DFT results

trigonal PbZrNSb (P3m1) | PET-OMat-S (machine-learned potential) | energy of formation -0.5 eV per atom
orthorhombic ordered Sn0.5Ge0.25Si0.25O2 (Cmm2) | DFT-PBEsol | energy of formation -2.0 eV per atom
tetragonal ordered Ba0.5Sr0.5HfO3 (P4/mmm) | DFT-PBEsol | energy of formation -3.5 eV per atom
tetragonal ScGeInTe4 (I-4m2) | DFT-PBEsol | energy of formation -0.4 eV per atom
rhombohedral ordered Sn0.25Ge0.75C (R-3m) | DFT (LDA) (remark: doubtful: it includes the strain energy of another functional's geometry) | energy of formation 0.7 eV per atom
tetragonal ZnSnO2 (I4mm) | PBEsol+D3(BJ) | energy of formation -1.4 eV per atom
CoRhNiAl3 (P4mm) | DFT-PBEsol | energy of formation -0.8 eV per atom
cubic InAuPdSn (F-43m) | DFT (LDA) | energy of formation 0.0 eV per atom
orthorhombic Ca2BiNbO6 (Amm2) | DFT-PBEsol (remark: doubtful: it includes the strain energy of another functional's geometry) | energy of formation -2.5 eV per atom
orthorhombic ordered PbZr0.5Hf0.5O3 (Pmm2) | DFT (LDA) | energy of formation -2.9 eV per atom
orthorhombic CdBeH2F2 (Cmmm) | DFT-PBEsol (remark: doubtful: it includes the strain energy of another functional's geometry) | energy of formation -1.2 eV per atom
Ba2TiVO6 (P4/mmm) | DFT-r2SCAN | energy of formation -3.2 eV per atom
rhombohedral YScBi2O6 (R3) | DFT (LDA) (remark: doubtful: it includes the strain energy of another functional's geometry) | energy of formation -2.5 eV per atom
NaNiTi2O6 (C222) | PBE+U | energy of formation -2.6 eV per atom
Ca2GaSbO6 (P4/mmm) | optB88-vdW | energy of formation -2.4 eV per atom
Sc2AlAs3 (P-6m2) | DFT-PBE (remark: doubtful: it includes the strain energy of another functional's geometry) | energy of formation -0.9 eV per atom
orthorhombic BaSnO3 (Imma), initial structure: Pnma | DFT-PBEsol | energy of formation -2.3 eV per atom
orthorhombic BaPd3NiC (Pnma) | DFT-PBE | energy of formation -0.1 eV per atom
tetragonal ordered ZrIn1.5Al1.5 (P-4m2) | DFT-PBEsol (remark: doubtful: it includes the strain energy of another functional's geometry) | energy of formation -0.3 eV per atom
tetragonal LaAlO3 (I4/mcm) | DFT-PBEsol | energy of formation -3.4 eV per atom [lab value: La2Al2O6 (R-3c): formation enthalpy = -3588 kJ/mol (298 K)]
rhombohedral In6Te (R-3m) | r2SCAN+rVV10 (remark: doubtful: it includes the strain energy of another functional's geometry) | energy of formation 0.0 eV per atom
rhombohedral Sc2YAlO6 (R3) | SevenNet-l3i5 (machine-learned potential) | energy of formation -3.4 eV per atom
orthorhombic InBAsP (Pmm2) | DFT-PBE | energy of formation 0.1 eV per atom
orthorhombic Ga2PCl (Pmn2_1) | DFT-PBE | energy of formation -0.4 eV per atom
triclinic Ca2CoTe3O9 (P-1) | PBE+U | energy of formation -2.0 eV per atom
orthorhombic ordered Sc0.5Al0.5N (Pmmn) | MACE-MPA-0 (machine-learned potential) | energy of formation -1.5 eV per atom
orthorhombic Hf3Zr4Si (Pmm2) | DFT (LDA) (remark: doubtful: it includes the strain energy of another functional's geometry) | energy of formation -0.1 eV per atom
monoclinic ZnSnO3 (C2/m) | revTPSS (remark: doubtful: it includes the strain energy of another functional's geometry) | energy of formation -1.5 eV per atom
Tb5Co2Al (I4/mcm) | DFT-PBE | energy of formation 0.0 eV per atom
WC-type NbN (P-6m2) | RPBE (remark: doubtful: it includes the strain energy of another functional's geometry) | energy of formation -1.0 eV per atom [lab value: NbN (phase not stated): formation enthalpy = -56.2 kcal/mol (298 K)]
hexagonal ordered Ta0.5Nb0.5Co2 (P-6m2) | SevenNet-0 (machine-learned potential) | energy of formation -0.2 eV per atom
rhombohedral SrHfO2F2 (R3m) | DFT-PBE | energy of formation -3.5 eV per atom